{"formula": "InGaZnO4 in the amorphous state", "case": "hydroxyl's H at interstitial H (charge +1)", "xc": "HSE06 on r2SCAN geometries", "remark": "such values missed their lab check, which had only other elements; a learned potential made the glass; some sites aren't minima in HSE06; some sites include a lasting rearrangement of the glass", "site-averaged ²H NMR quadrupolar coupling magnitude C_Q (11 sites whose oxygen is bonded to 1 indium and 2 zinc neighbours) [MHz]": 0.238}
{"formula": "amorphous multicomponent oxide with In, Ga and Zn cations in a mole ratio of 1:3:2", "case": "H on metal at an O vacancy holding one H (charge -1; with two electrons trapped on metals)", "xc": "LAK on r2SCAN geometries", "remark": "such values missed their lab check, which had only other elements; a learned potential made the glass; some sites may ionize in a larger cell; some sites aren't minima in HSE06; some sites include a lasting rearrangement of the glass; most sites are probably less stable than at charge +1", "magnitude of the ²H NQCC C_Q, 17-site average [MHz]": 0.065, "²H nuclear quadrupole coupling constant C_Q (absolute value, minimum over 17 sites) [MHz]": 0.038, "upper end of the range of ²H C_Q magnitudes at 17 sites [MHz]": 0.090, "standard deviation (1σ) of the magnitude of the ²H quadrupolar coupling constant C_Q over 17 sites [MHz]": 0.016, "size of the quadrupole coupling C_Q of ²H (mean over the 5 sites where it's bonded to 1 Ga) [MHz]": 0.079, "size of the quadrupole coupling C_Q of ²H (mean over the 3 sites where it's bonded to 1 Ga and 1 Zn) [MHz]": 0.059}
{"formula": "amorphous multicomponent oxide with In, Ga and Zn cations in a mole ratio of 1:3:6", "case": "hydroxyl's H at interstitial H (charge -1; with two electrons trapped on metals)", "xc": "r²SCAN", "remark": "such values missed their lab check, which had only other elements; a learned potential made the glass; some sites may ionize in a larger cell; some sites include a lasting rearrangement of the glass; most sites are probably less stable than at charge +1", "magnitude of the ²H NQCC C_Q, 16-site average [MHz]": 0.247, "²H nuclear quadrupole coupling constant C_Q (absolute value, minimum over 16 sites) [MHz]": 0.185, "upper end of the range of ²H C_Q magnitudes at 16 sites [MHz]": 0.302, "standard deviation (1σ) of the magnitude of the ²H quadrupolar coupling constant C_Q over 16 sites [MHz]": 0.037, "site-averaged ²H NMR quadrupolar coupling magnitude C_Q (6 sites whose oxygen is bonded to 1 gallium and 2 zinc neighbours) [MHz]": 0.239, "size of the quadrupole coupling C_Q of ²H (mean over the 3 sites where its O is bonded to 2 Zn) [MHz]": 0.247}
{"formula": "amorphous In-Ga-Zn oxide (In:Ga:Zn = 10:1:1)", "case": "hydroxyl's H at interstitial H (charge +1)", "xc": "LAK on r2SCAN geometries", "remark": "such values missed their lab check, which had only other elements; a learned potential made the glass; some sites aren't minima in HSE06; some sites include a lasting rearrangement of the glass", "magnitude of the ²H NQCC C_Q, 15-site average [MHz]": 0.233, "²H nuclear quadrupole coupling constant C_Q (absolute value, minimum over 15 sites) [MHz]": 0.115, "upper end of the range of ²H C_Q magnitudes at 15 sites [MHz]": 0.281, "standard deviation (1σ) of the magnitude of the ²H quadrupolar coupling constant C_Q over 15 sites [MHz]": 0.050, "size of the quadrupole coupling C_Q of ²H (mean over the 4 sites where its O is bonded to 2 In) [MHz]": 0.257, "site-averaged ²H NMR quadrupolar coupling magnitude C_Q (4 sites whose oxygen is bonded to 2 indium and 1 zinc neighbours) [MHz]": 0.223}